Computed values

crystal, system, theory, remark, transition-state energy (relative to the separated reactants) [eV], activation barrier (from the adsorbed state) [eV], "shift of the transition-state energy by the inhibitor (inhibited less uninhibited surface, each at its best site) [eV]"
"hydroxylated ZrO2(-111) in the monoclinic phase, with 4.5 bridging OH/nm²", "reaction O-H* + HfCl4 → O-HfCl3* + HCl at a full inhibitor layer of butylphosphonic acid (bound by BuPO3H2 + OH* → PC4H10O3* + H2O; 4.5 per nm²), cell footprint 1.33 nm²", r²SCAN+rVV10, "not checked against measurements; from a constrained structure, not a true saddle; the reference layer relaxed to a lower form", 3.37, 4.69, 5.73